DFT results

Crystal, Space group, Case, Functional, Remark, Result
rhombohedral GaB₄NP₄, R3m, -, GFN1-xTB (tight binding), -, density of electronic states g(E) within roughly 0.2 eV on either side of the Fermi level 0.096 states/eV per atom
orthorhombic Sr₂Nb₂O₇, Cmc2₁, uniaxial strain ∥ [001]: -0.8%, GGA-PBEsol, -, m_e* 0.86 m0
Sn6AlGa2N3, C2/m, -, HSE, -, cell volume per atom 19 Å3/atom
tetragonal BaTiSn₂O₆, P4mm, -, HSE, doubtful: it includes the strain energy of another functional's geometry, formation enthalpy -2.3 eV atom⁻¹
rhombohedral In₃Al₄AsBi₆, R3m, uniaxial strain ∥ [0001]: +1.6%, r²SCAN, -, ΔE vs. the undeformed cell 1.956 meV/atom; σ_uniaxial (tensile > 0) 1.182 GPa
orthorhombic Ba₂PtPdSi₄, Amm2, -, MS-B86bl, doubtful: it includes the strain energy of another functional's geometry, formation enthalpy -0.6 eV atom⁻¹
orthorhombic Li₂SiSe₃, Cmc2₁, -, r²SCAN, -, formation enthalpy -1.0 eV atom⁻¹
CaCoF5, C2/m, -3% biaxial strain in the (001) plane, PBEsol0, -, total magnetic moment per atom 0.0 μ_B/atom
tetragonal MnCo₂PtNi₄, P4/mmm, -, OFR2, -, density of electronic states g(E) within roughly 0.2 eV on either side of the Fermi level 0.949 states/eV per atom; spin polarization near E_F -38.20 %; largest on-site spin moment 3.254 Bohr magnetons
tetragonal Ti₃MoRu₃Co, P4mm, "(100) biaxial strain, ε = +3%", HSE, doubtful, cell volume per atom 15 Å3/atom
post-perovskite MgGeO₃, Cmcm, "(001) biaxial strain, ε = -0.5%", DFT-LDA, -, hole effective mass (harmonic mean over directions) 1.683 m0
orthorhombic BeZnSeTe, Pmm2, -, HSE, -, cell volume per atom 23 Å3/atom
orthorhombic Sn₅STe₄, Imm2, "(100) biaxial strain, ε = -1.5%", r²SCAN, -, lattice constant a 4.441 angstrom; b 30.84 angstrom; unit cell dimension c 4.528 angstrom; ρ_calc 6.083 g/cc; mean NN distance 2.961 angstrom; minimum distance from Sn to its nearest neighbors 2.761 angstrom
monoclinic Ba₂Ag₂ZrSe₄S, Cm, -, evGW@r²SCAN, -, computed band gap 1.2 eV
In4GaP3As2, Imm2, -, HSE, -, cell volume per atom 25 Å3/atom
trigonal BaIrPtSe₆, P312, -, mTASK, -, density of electronic states g(E) within roughly 0.2 eV on either side of the Fermi level 0.798 states/eV per atom